crystal & symmetry & system & method & bond angle W-H-Cl [degrees] \\
\hline
2H-WSe2 & P63/mmc & Cl on Se's site next to interstitial H, 2H polytype, at the measured lattice, charge 0, Cs symmetry, atom: the defect's H, with 1 W and 1 Cl as neighbours & r2SCAN & 160 \\